Task: estimate the DFT (PBE) result for a thin (100)-oriented layer of Fe₂Co₄Ni intermetallic (about 10 Å thick, orientation given in the ordered crystal's axes, with platinum in place of the outermost cobalt).
Answer: vacuum work function 5.1 eV

Task: estimate the rigid-ion Morse (force field) result for the (110) tetragonal ordered Mg₀.₅Zn₀.₅O surface [P4/mmm] (film 8.5 angstroms in thickness).
Answer: E_surf 1.1 J m-2

Q: What does DFT (PBEsol) give for HfZrO4 [Pc]?
A: The volume per atom is 11 Å^3/atom.

Q: What does bond-order (force field) give for hexagonal ordered CdTe₀.₇₅Se₀.₂₅ [P6₃mc]?
A: The volume per atom is 32 Å^3/atom.

Task: estimate the revPBE result for the (112̄0) hexagonal Ge₃C surface [P6̄m2] (film 3.6 angstroms in thickness).
Answer: computed E_gap 0.0 eV

Q: What does DFT (PBEsol) give for the (010) surface of TiVO4 [Pc] (4.6 Å film)?
A: The E_surf is 0.8 J m-2.

Task: estimate the PBE0@PBE result for a nanosheet of strontium lead tin oxide SrPb₂Sn₃O₆.
Answer: computed E_gap 3.4 eV

Task: estimate the PBE+D3(BJ) result for a sheet of InGaSSe [Cm] (2 layers) (remark: doubtful).
Answer: IP 5.6 eV